Relaxed structures from a DFT study of the gas-phase ligand exchange SiCl(CH2CH3)2(CH3) + Zn(C2H5)2 → SiCl(CH2CH3)3 + Zn(C2H5)(CH3)

They can include metastable forms and fragments. Learned potentials proposed many of the starting structures.

A free molecule (5 C, 1 Cl, 13 H and 1 Si atoms, singlet), relaxed in ωB97X-D3(BJ):
20
pbc="F F F"
C 1.661 -0.04 -2.027
H 2.134 -1.01 -1.804
H 0.901 -0.217 -2.804
H 2.436 0.612 -2.46
C 1.032 0.579 -0.774
H 0.613 1.573 -1.006
H 1.799 0.745 0.005
Si -0.324 -0.453 -0.011
C 0.242 -2.19 0.345
H 1.083 -2.182 1.058
H 0.574 -2.697 -0.574
H -0.575 -2.784 0.783
Cl -1.854 -0.581 -1.416
C -1.035 0.354 1.514
H -1.845 -0.294 1.889
H -0.249 0.339 2.292
C -1.548 1.781 1.293
H -1.989 2.203 2.21
H -0.736 2.456 0.979
H -2.319 1.807 0.508
